First-principles data

HSE06 on r2SCAN+rVV10 geometries gives layered hexagonal (held flat) GaN with Sc on 50% of the cation sites (clamped to the wurtzite phase's (0001) plane at 0% biaxial strain, one quasi-random Ga24Sc24N48 cell) (remark: not checked against measurements) an energy of the highest occupied state measured from the wurtzite film's, with the anions as the common reference of 0.88 eV and a conduction band minimum relative to that of the wurtzite film, aligned at the anions of -0.44 eV.

HSE06 on r2SCAN+rVV10 geometries gives layered hexagonal phase of AlN containing zinc at 8.33% and silicon at 8.33% of the cation sites, constrained to stay flat (in-plane lattice fixed to that of wurtzite (0001) at 0% biaxial strain, one Al40Zn4Si4N48 special quasirandom structure) (remark: not checked against measurements) an energy of the highest occupied state measured from the wurtzite film's, with the anions as the common reference of 0.92 eV and a conduction band minimum relative to that of the wurtzite film, aligned at the anions of 0.71 eV.

HSE06 on r2SCAN+rVV10 geometries predicts that layered hexagonal (held flat) Al0.75Sc0.25N with Y on 16.7% of the cation sites (clamped to the wurtzite phase's (0001) plane at -2% biaxial strain, one quasi-random Al28Sc12Y8N48 cell) (remark: not checked against measurements) has an energy of the highest occupied state measured from the wurtzite film's, with the anions as the common reference of 1.07 eV and a conduction band minimum relative to that of the wurtzite film, aligned at the anions of -0.81 eV.

HSE06 on r2SCAN+rVV10 geometries predicts that planar-constrained hexagonal h-ZnO with 16.7% of the cations replaced by Mg (in-plane lattice fixed to that of wurtzite (0001) at -2% biaxial strain, one Zn40Mg8O48 special quasirandom structure) (remark: not checked against measurements) has an energy of the highest occupied state measured from the wurtzite film's, with the anions as the common reference of 0.11 eV and a conduction band minimum relative to that of the wurtzite film, aligned at the anions of 0.22 eV.

HSE06 on r2SCAN+rVV10 geometries gives planar-constrained hexagonal h-AlN with 8.33% of the cations replaced by Sc (in-plane lattice fixed to that of wurtzite (0001) at -1% biaxial strain, one Al44Sc4N48 special quasirandom structure) (remark: not checked against measurements) an energy of the highest occupied state measured from the wurtzite film's, with the anions as the common reference of 1.67 eV and a conduction band minimum relative to that of the wurtzite film, aligned at the anions of -0.15 eV.

HSE06 on r2SCAN+rVV10 geometries gives layered hexagonal phase of AlN containing magnesium at 16.7% and tantalum at 8.33% of the cation sites, constrained to stay flat (in-plane lattice fixed to that of wurtzite (0001) at -1% biaxial strain, one Al36Mg8Ta4N48 special quasirandom structure) (remark: not checked against measurements) an energy of the highest occupied state measured from the wurtzite film's, with the anions as the common reference of 0.96 eV and a conduction band minimum relative to that of the wurtzite film, aligned at the anions of -0.63 eV.

HSE06 on r2SCAN+rVV10 geometries gives layered hexagonal ZnO, held flat (+1% biaxial strain relative to the wurtzite phase's (0001) plane) (remark: not checked against measurements) an energy of the highest occupied state measured from the wurtzite film's, with the anions as the common reference of 0.15 eV and a conduction band minimum relative to that of the wurtzite film, aligned at the anions of 0.44 eV.

HSE06 on r2SCAN+rVV10 geometries predicts that layered hexagonal (held flat) GaN with In on 33.3% of the cation sites (clamped to the wurtzite phase's (0001) plane at 0% biaxial strain, one quasi-random Ga32In16N48 cell) (remark: not checked against measurements) has an energy of the highest occupied state measured from the wurtzite film's, with the anions as the common reference of -0.12 eV and a conduction band minimum relative to that of the wurtzite film, aligned at the anions of 0.17 eV.

HSE06 on r2SCAN+rVV10 geometries gives planar-constrained hexagonal h-Al0.75Sc0.25N with 16.7% of the cations replaced by La (in-plane lattice fixed to that of wurtzite (0001) at +2% biaxial strain, one Al28Sc12La8N48 special quasirandom structure) (remark: not checked against measurements) an energy of the highest occupied state measured from the wurtzite film's, with the anions as the common reference of 0.54 eV and a conduction band minimum relative to that of the wurtzite film, aligned at the anions of -0.48 eV.

HSE06 on r2SCAN+rVV10 geometries gives planar-constrained hexagonal h-AlN with 50% of the cations replaced by Sc (in-plane lattice fixed to that of wurtzite (0001) at +1% biaxial strain, one Al24Sc24N48 special quasirandom structure) (remark: not checked against measurements) an energy of the highest occupied state measured from the wurtzite film's, with the anions as the common reference of 0.67 eV and a conduction band minimum relative to that of the wurtzite film, aligned at the anions of -0.36 eV.